InGaZnO4 with an amorphous structure, In atom (bonded to 5 O; 3.79 Å from the defect) at an O vacancy holding two H (charge +2; as one H on metal and a hydroxyl; the missing O was bonded to 2 In and 1 Zn; nearest metals In at 2.0 Å, In at 2.3 Å, Zn at 2.7 Å, Ga at 3.4 Å and Ga at 3.6 Å)
functional: r2SCAN
remark: not checked against measurements; a learned potential made the glass; the structure isn't a minimum in HSE06; without the cell's charged background, about 0.2 eV higher per unit of positive charge; with the core hole its sign may differ
initial-state In 1s core-level binding energy shift relative to the In average in the defect-free film: -0.06 eV
In 1s binding energy shift without final-state effects, relative to the same atom in the absence of the defect: -0.13 eV